Simulation summary

Calculations on HgZn4SSe4 (I-4m2) with GGA-PBEsol yield an electron band mass of 0.07 m_0.